Simulation summary

Compound; Space group; Functional; Theoretical min. direct gap [eV]
Zn₃MgHg₂S₆; #6; HSE06 hybrid DFT; 1.873